Simulation summary

Q: What does HSE06 on r2SCAN geometries give for an O atom (bonded to 1 In and 3 Zn; 3.20 Å from the defect) at an O vacancy (charge 0; the missing O was bonded to 4 Zn; nearest metals Zn at 1.6 Å, Zn at 1.7 Å, Zn at 1.8 Å, Zn at 1.8 Å and Ga at 3.5 Å) in amorphous multicomponent oxide with In, Ga and Zn cations in a mole ratio of 1:1:4 (remark: such values missed their lab check; a learned potential made the glass)?
A: The ¹⁷O NMR quadrupolar coupling parameter C_Q is -2.17 MHz.